Q: What does DFT-r2SCAN give for Ti3PtGa2 (P4/mmm)?
A: The heat of formation is -0.68 eV/atom.

Task: estimate the DFT-r2SCAN result for Ni2PdSe4 (Fd-3m).
Answer: mean atomic volume 18.7 A^3/atom

Q: What does DFT-r2SCAN give for the 193Ir nuclear gamma resonance (NGR) spectrum of C1 Cu1 Ir1 Y2 (P4/mmm, No. 123)?
A: The Ir Mössbauer shift δ (w.r.t. Ir metal) is 1.46 mm/s.

Task: estimate the DFT-r2SCAN result for U4CoGa12 (Im-3m).
Answer: largest magnetic moment from the spin density integrated over an atomic sphere 2.28 μ_B

Q: What does DFT-r2SCAN give for SrMgZn2In (Imm2)?
A: The ε1 at 633 nm is -3.8 and the Im(ε) at 633 nm is 18.

Task: estimate the r2SCAN+U+rVV10 shifted to the HSE06 gap result for Cd3 Cl8 Co1 (R-3m, No. 166).
Answer: photon energy at which the direct absorption coefficient reaches 1 μm⁻¹ 4.65 eV, calculated optical absorption onset relative to Eg 0.24 eV, photon energy at which the direct absorption coefficient reaches 10 μm⁻¹ 6.01 eV, direct contribution to the absorption coefficient at 589 nm 0.00 per μm and theoretical maximum power conversion efficiency of a 0.5 μm thick solar cell from direct absorption 0.0 %

Q: What does r2SCAN+rVV10 give for Eu2 F1 H1 I2 (P-4m2, No. 115)?
A: The energy above hull (E_hull) is 2 meV per atom, the cohesive energy is 4.03 eV/atom, the calculated density is 6.34 g/cc and the formation energy with SOC is -2.193 eV/atom.

Task: estimate the DFT-r2SCAN result for Cu1 Pd6 Se2 (Fmmm, No. 69).
Answer: density of states at the Fermi level 0.38 per eV per atom

Task: estimate the DFT-r2SCAN result for Ga3 La2 Pd4 Sn1 (P-4m2, No. 115).
Answer: ε1 at 633 nm -12 and Im(ε) at 633 nm 14

Task: estimate the r2SCAN+rVV10 result for K2 Sc1 Tb1 Te4 (P2/m, No. 10).
Answer: heat of formation -1.56 eV/atom

Task: estimate the DFT-r2SCAN result for As4 Ca2 Ni1 Pd3 (P-4m2, No. 115).
Answer: Pd–As nearest-neighbor distance 2.45 Å, Ni–As nearest-neighbor distance 2.49 Å and Ca–As nearest-neighbor distance 3.24 Å

Task: estimate the r2SCAN+rVV10 result for In1 Se5 Y6 (C2/m, No. 12).
Answer: unscreened free-carrier plasma energy ħω_p 4.00 eV, minimum unscreened plasma energy over polarizations 3.82 eV, lowest plasmon energy ħω_pl 12.07 eV, solar absorptance αs (opaque) 53 %, visible light transmittance of a 10 nm film 44 % and width of the hyperbolic frequency range 0.00 eV